First-principles data

Calculations on NaGaGeO$_4$ [I$\bar{4}$] with AFQMC yield an E$_{coh}$ of 4.742 eV/atom.
With AFQMC, we obtain for rocksalt magnesia an E$_{coh}$ of 5.183 eV/atom. In the lab, MgO (Fm-3m) shows a cohesive energy of 1000 kJ/mol (not a direct heat of vaporisation).
With AFQMC, we obtain for germanium(II) sulfide [P4/nmm] an E$_{coh}$ of 3.601 eV/atom. In the lab, GeS (Pnma) shows a cohesive energy of 715 kJ/mol (heats of formation).
Calculations on Cu$_2$Bi$_2$O$_2$SSe [P4mm] with AFQMC yield an E$_{coh}$ of 3.658 eV/atom.
Calculations on CdGeTeO6 [P312] with AFQMC yield an E$_{coh}$ of 4.129 eV/atom.
Calculations on B3 magnesium selenide with AFQMC yield an E$_{coh}$ of 3.588 eV/atom. In experiments on MgSe (phase not stated), the cohesive energy is 662 kJ/mol (heats of formation).
Calculations on LiHTe [Ama2] with AFQMC yield an E$_{coh}$ of 2.637 eV/atom.
Calculations on NaBaOH [P4/nmm] with AFQMC yield an E$_{coh}$ of 3.469 eV/atom.
Calculations on BaMgSe$_2$ [Cm] with AFQMC yield an E$_{coh}$ of 3.967 eV/atom.
Calculations on AsS$_5$F [P1] with AFQMC yield an E$_{coh}$ of 3.031 eV/atom.
With AFQMC, we obtain for KBaAs [F$\bar{4}$3m] an E$_{coh}$ of 2.814 eV/atom.
Calculations on sodium tetrahydrogallate [F$\bar{4}$3m] with AFQMC yield an E$_{coh}$ of 2.348 eV/atom.
Calculations on Mg$_2$NF [R$\bar{3}$m] with AFQMC yield an E$_{coh}$ of 4.145 eV/atom.
With AFQMC, we obtain for ordered Rb$_{0.5}$K$_{0.5}$S$_{0.5}$Se$_{0.5}$ [P3m1] an E$_{coh}$ of 2.910 eV/atom.
Calculations on ordered Ca$_{0.5}$Sr$_{0.5}$Se$_{0.5}$Te$_{0.5}$ [R3m] with AFQMC yield an E$_{coh}$ of 4.238 eV/atom.
With AFQMC, we obtain for selenium(IV) oxide [C2/c] an E$_{coh}$ of 3.278 eV/atom.
With AFQMC, we obtain for SnCdS$_2$ [P$\bar{3}$m1] an E$_{coh}$ of 3.194 eV/atom.
With AFQMC, we obtain for RbHBrI [Pm] an E$_{coh}$ of 2.463 eV/atom.
With AFQMC, we obtain for ordered Cs$_{0.5}$K$_{0.5}$H [R3m] an E$_{coh}$ of 1.809 eV/atom.
With AFQMC, we obtain for K$_2$SnH$_6$ [P$\bar{3}$m1] an E$_{coh}$ of 2.160 eV/atom.
With AFQMC, we obtain for elemental chlorine [P2$_1$/c] an E$_{coh}$ of 1.457 eV/atom. As measured, Cl (solid, Cmce) has a cohesive energy of 1.4 eV per atom (0 K).
Calculations on Al$_2$B$_4$AsP$_5$ [Cm] with AFQMC yield an E$_{coh}$ of 4.609 eV/atom.
Calculations on K2SiH6 [P-3m1] with AFQMC yield an E$_{coh}$ of 2.503 eV/atom.
With AFQMC, we obtain for γ-cuprous iodide [F$\bar{4}$3m] an E$_{coh}$ of 2.856 eV/atom. In the lab, it shows a cohesive energy of 2.65 eV per atom.
With AFQMC, we obtain for rocksalt cadmium(II) sulfide an E$_{coh}$ of 2.776 eV/atom. Measurements on CdS (phase not stated) find a cohesive energy of 132 kcal/mol (four-coordinate structure).
Calculations on H3SI [R3m] with AFQMC yield an E$_{coh}$ of 2.432 eV/atom.
With AFQMC, we obtain for Na$_2$LiPO$_4$ [I$\bar{4}$2m] an E$_{coh}$ of 4.679 eV/atom.
Calculations on BaMgBO3F [P-6] with AFQMC yield an E$_{coh}$ of 5.901 eV/atom.
With AFQMC, we obtain for PbCaS2 [R-3m] an E$_{coh}$ of 4.324 eV/atom.
Calculations on Ca$_2$MgB$_2$O$_6$ [C2/m] with AFQMC yield an E$_{coh}$ of 6.154 eV/atom.
With AFQMC, we obtain for CaInSI [R3m] an E$_{coh}$ of 3.636 eV/atom.
With AFQMC, we obtain for SnGe3Si2N8 [R3m] an E$_{coh}$ of 4.860 eV/atom.